Computed values

Calculations on the Ga(C₂H₅)₂Cl + HCl → Ga(C₂H₅)Cl₂ + C₂H₆ TS (protolysis, gas phase) (reaction path with 2S+1 = 1) with ωB97X-D3(BJ) yield a Ga-C distance (breaking bond) of 2.09 Å, a Ga-C Mayer bond order (breaking bond) of 0.72, a H-Cl distance (breaking bond) of 1.49 Å, a H-Cl Mayer bond order (breaking bond) of 0.57, a Ga-Cl distance (forming bond) of 2.51 Å and a Ga-Cl Mayer bond order (forming bond) of 0.42.

With ωB97X-D3(BJ), we obtain for the reactant complex of the gas-phase ligand exchange GaH2(CH3) + AlH3 → GaH3 + AlH2(CH3) (singlet) a Ga-C distance (bond that the reaction breaks) of 1.96 Å, a Ga-C Mayer bond order (bond that the reaction breaks) of 1.07, a Al-H distance (bond that the reaction breaks) of 1.73 Å, a Al-H Mayer bond order (bond that the reaction breaks) of 0.50, a Ga-H distance (bond that the reaction forms) of 1.76 Å and a Ga-H Mayer bond order (bond that the reaction forms) of 0.44.